Computed values

| Compound | Space group | Case | Functional | Remark | Result |
|---|---|---|---|---|---|
| metal-insulator-metal stack of monoclinic (010) ZrO₂ with (001) TiN electrodes | - | Ti atom (bonded to 5 N at 2.08 to 2.14 Å and 1 O at 2.09 Å; bonded to the added O; 2.1 Å into the electrode from the electrode's outer plane) at O on N's site (in the electrode's outer plane) in a stack | PBEsol ΔSCF on r2SCAN geometries | atoms' shifts narrowly missed their lab check; one small model of the interface; the stack has a lower, rebuilt form; the stack's own moments are left out | Ti 2p binding energy shift with respect to the same atom without the defect 0.12 eV; ΔE_B^initial(Ti 2p) vs. the same atom without the defect 0.18 eV; contribution of final-state screening to the titanium 2p XPS shift compared with the same atom without the defect -0.06 eV |
| hexagonal gallium(III) nitride | - | Ti interstitial, charge +4, atom: Ti with 6 N at 1.82 to 2.68 Å and 6 Ga at 2.52 to 2.72 Å, part of the defect | HSE06 ΔSCF on r2SCAN geometries | such values missed their lab check, which had only other elements | ΔE_B(Ti 2p) relative to Ti_Ga (q = +1) 1.53 eV |
| tetragonal SrTiO3 | I4/mcm | Tc on Ti's site, charge +3, atom: Ti with 6 O at 1.93 to 2.00 Å, 5.5 Å from the defect | PBEsol ΔSCF on r2SCAN geometries | such values missed their lab check, which had only other elements | E_B(Ti 2p) − E_B(Ti 2p, perfect crystal) 0.09 eV |
| monoclinic hafnia | - | Ti-Sr pair (Ti_Hf–Sr_Hf), charge -2, atom: Ti with 6 O at 1.77 to 2.19 Å, part of the defect | PBEsol ΔSCF on r2SCAN geometries | such values missed their lab check, which had only other elements | ΔE_B(Ti 2p) relative to Ti_Hf (q = 0) -0.60 eV |
| β-silicon nitride | P6₃/m | Ti-Al pair (Ti_Si–Al_Si), charge -1, atom: Ti with 4 N at 1.83 to 1.90 Å, part of the defect | r2SCAN ΔSCF | such values missed their lab check, which had only other elements | ΔE_B(Ti 2p) relative to Ti_Si (q = 0) -0.69 eV; initial-state term of ΔE_B(Ti 2p) (reference: Ti on the Si site, defect charge 0) -0.76 eV; final-state contribution to the Ti 2p core-level shift relative to Ti on the Si site in charge state 0 0.07 eV |
| monoclinic HfO2(001) between Ti3AlC(001) electrodes | - | Ti atom (bonded to 1 C at 2.23 Å, 1 N at 2.23 Å, 3 Al at 2.68 to 2.94 Å and 1 Hf at 3.20 Å; bonded to the added N; in the electrode's outer plane) at N on O's site (1.7 Å into the monoclinic HfO2(001) from the electrode's outer plane) in a stack | LAK ΔSCF on r2SCAN geometries | atoms' shifts narrowly missed their lab check; one small model of the interface; atoms move off their sites; the stack's own moments are left out | Ti 2p binding energy shift with respect to the same atom without the defect -0.10 eV |
| rutile titania | - | vacancy-Mg pair (V_O–Mg_Ti), charge 0, atom: Ti with 5 O at 1.77 to 1.93 Å, 2.3 Å from the defect | PBEsol ΔSCF on r2SCAN geometries | such values missed their lab check, which had only other elements | E_B(Ti 2p) − E_B(Ti 2p, perfect crystal) -0.28 eV |
| monoclinic zirconium dioxide | - | Ti-N pair (Ti_Zr–N_O), charge +3, on the O site with 3 Zr at 2.05 to 2.16 Å, atom: Ti with 6 O at 1.91 to 2.54 Å and 1 N at 1.99 Å, part of the defect | HSE06 ΔSCF on r2SCAN geometries | such values missed their lab check, which had only other elements | ΔE_B(Ti 2p) relative to Ti_Zr (q = 0) -0.08 eV |